## LaCo3 [R-3m, No. 166]
r2SCAN meta-GGA results
permittivity at 633 nm (ε1): 5.2
permittivity at 633 nm (ε2): 24

## CaLaAu2 [Fm-3m, No. 225]
r2SCAN meta-GGA results
volume: 25 Å³ per atom

## Y2SeS [R3m]
r2SCAN meta-GGA results
interband ε2 (3 eV): 2.7
interband ε2 (5 eV): 5.8

## PtIn3 [Cmcm, No. 63]
r2SCAN meta-GGA results
states at Fermi level with spin-orbit coupling: 0.24 per eV per atom